DFT results

Calculations on La2BiS (11-20) (#166) (slab thickness = 10.9 Å) with LDA yield a density of states within about 0.2 eV of the Fermi level of 0.498 states/eV per atom.

With PBEsol, we obtain for Zr4RuAlC2 (#187) a lowest optical phonon at the zone centre (negative if imaginary) of 61.57 cm⁻¹.

With r2SCAN, we obtain for the point defect K_La in LaIr3Pt2 (#191) (1/6 substitution) a lattice constant a of 5.366 Å, a lattice constant c of 4.340 Å, a mean distance from the doped site to its 18 nearest neighbours of 3.334 Å and a change in volume per atom of -0.124 %.

Calculations on Ir2Ni (010) (#71) (slab thickness = 12.9 Å) with rev-vdW-DF2 (remark: doubtful: it includes the strain energy of another functional's geometry) yield a surface energy of 3.06 J/m².